Within r²SCAN+rVV10, LaCuTe2 (lanthanum copper telluride) (P2/m) (at T = 300 K) is found to have a κ_lat (a axis) of 1.8 W/(m·K), a κL,b of 3.4 W/(m·K) and a phonon thermal conductivity parallel to c of 2.2 W/(m·K).